Al<sub>5</sub>PtRu<sub>4</sub> (space group No. 123) by PET-OMat-S (machine-learned potential) → ΔE<sub>f</sub> -0.74 eV atom⁻¹
CuCN (space group R3m), on the lattice of AgCN by HSE06+D3 → lowest zone-centre optic mode frequency (negative when imaginary) 207.4 cm-1